Computed values

monoclinic hafnium dioxide, tin–vacancy defect pair (Sn_Hf–V_O), charge 0, on the O site with 3 Hf at 2.04 to 2.14 Å, atom: Sn with 5 O at 2.12 to 2.38 Å, part of the defect
functional: HSE06 ΔSCF on r2SCAN geometries
remark: such values missed their lab check, which had only other elements
Sn 3d core-level binding energy shift relative to substitutional Sn on the Hf site in charge state 0: -0.77 eV

elemental silicon, antimony–tin defect pair (Sb_Si–Sn_Si), charge +1, atom: Sn with 3 Si at 2.52 Å and 1 Sb at 2.74 Å, part of the defect
functional: r2SCAN ΔSCF
remark: such values missed their lab check, which had only other elements; one k-point can split like atoms by about 0.3 eV
Sn 3d core-level binding energy shift relative to substitutional Sn on the Si site in charge state 0: 0.57 eV
initial-state component of the Sn 3d XPS chemical shift, referenced to tin substituting for silicon in the 0 charge state: 0.58 eV
final-state contribution to the Sn 3d core-level shift relative to Sn on the Si site in charge state 0: -0.01 eV